First-principles data

InYCO (space group No. 186) by revTPSS -> volume per atom 15.7 A^3/atom